First-principles data

When gallium aluminum sulfide (GaAl3S4) (I-42m) (at 5 GPa) is calculated with MACE-MPA-0 (machine-learned potential), the cell volume per atom is 19.1 Å³/atom.